DFT results

| compound | symmetry | case | functional | remark | result |
|---|---|---|---|---|---|
| B3N2P | No. 119 | +4.5% uniaxial strain along [100] | AM05 | - | energy difference ΔE with respect to the unstrained lattice 24.77 meV atom⁻¹; σ_uniaxial (tensile > 0) 22.44 GPa |
| Ca4TeSeF4 | No. 65 | +3% biaxial strain in the (001) plane | PBEsol | - | energy difference ΔE with respect to the unstrained lattice 10.05 meV atom⁻¹; average in-plane stress (tensile positive) 2.852 GPa |
| ZnMoN2 | No. 194 | +1.5% biaxial strain in the (10-10) plane, other dimensions held | AM05 | - | energy difference ΔE with respect to the unstrained lattice 7.891 meV atom⁻¹; average in-plane stress (tensile positive) 8.818 GPa |
| GaAl2N3 | No. 164 | +2% uniaxial strain along [11-20] | PBEsol | - | energy difference ΔE with respect to the unstrained lattice 4.795 meV atom⁻¹; σ_uniaxial (tensile > 0) 9.030 GPa |
| BaAsF | No. 63 | +2% biaxial strain in the (001) plane, other dimensions held | r²SCAN+SOC | - | energy difference ΔE with respect to the unstrained lattice 6.389 meV atom⁻¹; average in-plane stress (tensile positive) 2.032 GPa |
| Zr4Mo4Al3Ga | No. 38 | -2.4% biaxial strain in the (001) plane | PBEsol | doubtful | energy difference ΔE with respect to the unstrained lattice 19.38 meV atom⁻¹ |
| Si4C3Ge | No. 25 | +1% biaxial strain in the (001) plane | PET-MAD-S 1.6 (machine-learned potential) | - | energy difference ΔE with respect to the unstrained lattice 2.319 meV atom⁻¹; average in-plane stress (tensile positive) 2.971 GPa |
| AlBP2 | P-4m2 | -1% uniaxial strain along [110] | r2SCAN | - | energy difference ΔE with respect to the unstrained lattice 0.717 meV atom⁻¹; σ_uniaxial (tensile > 0) -1.395 GPa |
| RbLiCdO2 | C2/m | +3% biaxial strain in the (001) plane, other dimensions held | PBEsol | - | energy difference ΔE with respect to the unstrained lattice 11.12 meV atom⁻¹; average in-plane stress (tensile positive) 3.476 GPa |
| zinc-blende AlSb | - | +2% uniaxial strain along [110] | PBEsol+D3(BJ) | - | energy difference ΔE with respect to the unstrained lattice 2.801 meV atom⁻¹; σ_uniaxial (tensile > 0) 1.535 GPa |
| MgSe | P42/mnm | +2.25% shear strain between [001] and [110] | r²SCAN+rVV10 | - | energy difference ΔE with respect to the unstrained lattice 0.606 meV atom⁻¹; shearing stress (τ) 0.325 GPa |
| Cd2Sn2As2BiSb | No. 5 | +1.2% uniaxial strain along [100] | SevenNet-l3i5+D3(BJ) (machine-learned potential) | - | energy difference ΔE with respect to the unstrained lattice 0.376 meV atom⁻¹; σ_uniaxial (tensile > 0) 0.320 GPa |
| SrTiO3 | No. 11 | -3% uniaxial strain along [001] | PBEsol | - | energy difference ΔE with respect to the unstrained lattice 2.767 meV atom⁻¹; σ_uniaxial (tensile > 0) -1.779 GPa |
| SrPtTeO6 | No. 149 | -3% biaxial strain in the (0001) plane | r²SCAN+D3(BJ) | - | energy difference ΔE with respect to the unstrained lattice 22.66 meV atom⁻¹; average in-plane stress (tensile positive) -8.690 GPa |
| ordered GaP0.5Sb0.5 | No. 160 | -1.2% biaxial strain in the (0001) plane | r2SCAN | - | energy difference ΔE with respect to the unstrained lattice 3.329 meV atom⁻¹; average in-plane stress (tensile positive) -1.855 GPa |
| Ru4Al3In9 | P1 | +2.4% biaxial strain in the (001) plane | r2SCAN | - | energy difference ΔE with respect to the unstrained lattice 11.90 meV atom⁻¹; average in-plane stress (tensile positive) 3.587 GPa |
| rock-salt ZrN | - | +1.5% uniaxial strain along [111] | PET-OMAD-S (machine-learned potential) | - | energy difference ΔE with respect to the unstrained lattice 1.932 meV atom⁻¹; σ_uniaxial (tensile > 0) 3.482 GPa |
| BaLaNO | R3m | +1.5% biaxial strain in the (10-10) plane, other dimensions held | PBEsol+D4 | - | energy difference ΔE with respect to the unstrained lattice 5.581 meV atom⁻¹; average in-plane stress (tensile positive) 3.002 GPa |
| ordered Ge0.25Si0.75 | No. 156 | +1.2% biaxial strain in the (0001) plane | Tersoff (force field) | - | energy difference ΔE with respect to the unstrained lattice 3.783 meV atom⁻¹; average in-plane stress (tensile positive) 2.408 GPa |
| wurtzite BP | P63mc | -3.6% uniaxial strain along [0001], other dimensions held | SOGGA11 | - | energy difference ΔE with respect to the unstrained lattice 23.65 meV atom⁻¹; σ_uniaxial (tensile > 0) -18.82 GPa |
| RbNaZnS2 | No. 15 | +1.8% shear strain between [010] and [100] | PET-OMat-S+D3(BJ) (machine-learned potential) | - | energy difference ΔE with respect to the unstrained lattice 0.371 meV atom⁻¹; shearing stress (τ) 0.261 GPa |
| chalcopyrite LiInTe2 | No. 122 | +1.6% biaxial strain in the (110) plane | r²SCAN+D3(BJ) | - | energy difference ΔE with respect to the unstrained lattice 2.585 meV atom⁻¹; average in-plane stress (tensile positive) 0.794 GPa |
| TiSe3 | P21/m | +2.4% shear strain between [010] and [100] | r²SCAN+D3(BJ) | - | energy difference ΔE with respect to the unstrained lattice 1.045 meV atom⁻¹; shearing stress (τ) 0.636 GPa |
| GdScO3 | Pnma | -3% uniaxial strain along [001] | rigid-ion Morse (force field) | - | energy difference ΔE with respect to the unstrained lattice 7.102 meV atom⁻¹; σ_uniaxial (tensile > 0) -5.850 GPa |
| Cs3K2AgSb2 | No. 166 | -3% biaxial strain in the (0001) plane | LDA | - | energy difference ΔE with respect to the unstrained lattice 11.00 meV atom⁻¹; average in-plane stress (tensile positive) -1.623 GPa |
| 3R-MoS2 | No. 160 | -0.8% biaxial strain in the (0001) plane | rev-vdW-DF2 | - | energy difference ΔE with respect to the unstrained lattice 1.980 meV atom⁻¹; average in-plane stress (tensile positive) -2.226 GPa |
| CsBi2F7 | No. 65 | -0.75% uniaxial strain along [001] | PBEsol | - | energy difference ΔE with respect to the unstrained lattice 0.438 meV atom⁻¹; σ_uniaxial (tensile > 0) -0.951 GPa |
| ScGaAlN3 | I4mm | +4.5% biaxial strain in the (110) plane | PET-MAD-S 1.6+D3(BJ) (machine-learned potential) | - | energy difference ΔE with respect to the unstrained lattice 44.08 meV atom⁻¹; average in-plane stress (tensile positive) 14.16 GPa |
| alpha-Ga2O3 | No. 167 | +3% uniaxial strain along [1-100] | GFN1-xTB (tight binding) | - | energy difference ΔE with respect to the unstrained lattice 2.508 meV atom⁻¹; σ_uniaxial (tensile > 0) 2.212 GPa |
| β-cristobalite SiO2 | No. 122 | +3% uniaxial strain along [100] | mBEEF | - | energy difference ΔE with respect to the unstrained lattice 2.891 meV atom⁻¹; σ_uniaxial (tensile > 0) 2.288 GPa |
| full-Heusler Co2FeAl | - | +1.5% uniaxial strain along [111], other dimensions held | SevenNet-0 (machine-learned potential) | - | energy difference ΔE with respect to the unstrained lattice 2.417 meV atom⁻¹; σ_uniaxial (tensile > 0) 4.357 GPa |
| Ag2InGaSe2Te2 | C2 | +2% biaxial strain in the (001) plane | PET-OMAD-S+D3(BJ) (machine-learned potential) | - | energy difference ΔE with respect to the unstrained lattice 5.036 meV atom⁻¹; average in-plane stress (tensile positive) 1.480 GPa |